First-principles data

low-density non-crystalline InGaZnO4 (mass density 4.75 g/cm³), 96 O atoms, defect-free, quenched sample 8
functional: r2SCAN with semicore states
remark: such values missed their lab check; a learned potential made the glass
overall mean magnitude of the ¹⁷O NMR quadrupolar coupling C_Q: 4.45 MHz
average absolute nuclear quadrupole coupling constant (C_Q) of ¹⁷O for the 74 sites with 3-fold metal coordination: 4.91 MHz
average absolute nuclear quadrupole coupling constant (C_Q) of ¹⁷O for the 22 sites with 4-fold metal coordination: 2.91 MHz